Computed values

ZrNi2As2 (I4/mmm) / DFT (LDA) / density of states within about 0.2 eV of the Fermi level: 0.530 states/eV per atom
Ta₂Sn₂S₇Se (P3m1, No. 156), external pressure of 1 GPa / rVV10 / density of states within about 0.4 eV of the Fermi level: 0.342 states/eV per atom
L12-ordered Fe₃Pt, uniaxial strain ∥ [110]: +4.5%, transverse dimensions constant / DFT (r2SCAN) / net moment: 2.36 μB/atom; vs experimental value: unstrained Fe3Pt (Cu3Au (L1_2) type, ordered, Pm-3m): saturation moment per atom 2.2 μB (extrapolated to 0 K, magnetization)
BaZrSe3 (I4/mcm) / hybrid DFT (HSE06) (remark: doubtful: two programs disagree under PBEsol) / shear modulus (Hill average): 26.74 GPa / Young's modulus (Hill average): 70.35 GPa / elastic constant C44: 16.87 GPa / Poisson's ratio (Hill average): 0.316 / longitudinal speed of sound in a polycrystal: 4.251 km/s / transverse speed of sound in a polycrystal: 2.207 km/s
Cd2Hg3S2Te3 (Cm) / MACE-MPA-0 (machine-learned potential) / volume: 32.6 Å³/atom
VCu (P4/mmm, No. 123) / MACE-MPA-0 (machine-learned potential) / volume: 12.7 Å³/atom
AuGa₄Sb (R-3m, No. 166) / hybrid DFT (HSE06) / lowest optical phonon at the zone centre (negative if imaginary): 23.55 cm⁻¹
PtGe₂SSe₂ (P3m1, No. 156) / WC (remark: doubtful: it includes the strain energy of another functional's geometry) / energy of formation: -0.17 eV/atom
YTiPd₆ (Pmm2, No. 25), at the lattice parameters of YTiAu₆ / DFT-PBEsol / density of states within about 0.2 eV of the Fermi level: 0.549 states/eV per atom
ordered Cs₀.₅K₂.₅As (P3m1, No. 156), at the lattice parameters of CsK₅P₂ / DFT-PBEsol / shear modulus (Hill average): 7.36 GPa / Young's modulus (Hill average): 19.39 GPa / elastic constant C11: 29.89 GPa / elastic constant C12: 16.14 GPa / elastic constant C13: 7.82 GPa / elastic constant C33: 36.04 GPa
Sr₅Ag (P4/mmm, No. 123) / hybrid DFT (HSE06) / bulk modulus: 14 GPa
CdPbHg₄Se₂Te₄ (C2, No. 5) / DFT-PBEsol / volume: 29.4 Å³/atom